{"formula": "Ga3AlP4", "sg": "P-43m, no. 215", "case": "(001) plane strained biaxially by +3%", "xc": "PBE+D3(BJ)", "strain energy E_s [meV per atom]": 14.30, "⟨σ_∥⟩ (tension positive) [GPa]": 3.634}